DFT results

BaSrHfTiO6 (F-43m), neutral Sr-on-Ba antisite, 40-atom cell, from the pure elements by DFT (PBE) => formation energy E$_{f}$ -0.07 eV